We ran RPBE//rev-vdW-DF2 on the reaction Al(CH3)3* → Al(CH3)2* + CH3* on Al-terminated RuAl(100) precovered with 3.1 (Cp) per nm² (1.61 nm² cell) (remark: an adsorbed state may be short-lived; the barrier may be far too high, as the path may not begin at the reactant's lowest pose) and found that its ETS − E(separately adsorbed products) is 2.03 eV.